Within Stillinger-Weber (force field), Hg2SSe (P3m1) is found to have a ΘD (elastic) of 182.8 K. Hg2MgZn3S6 (Cm) was studied in DFT-PBEsol, where its lowest optical-branch frequency at the BZ center (negative for an imaginary mode) equals 19.89 cm-1.